Calculated properties

Formula & Symmetry & Theory & Pd quadrupolar coupling constant C_Q (absolute value) [MHz] & Frequency of the uppermost Pd NQR line [MHz] \\
\hline
LaPdZn4 & #51 & r²SCAN & 165 & 47.9 \\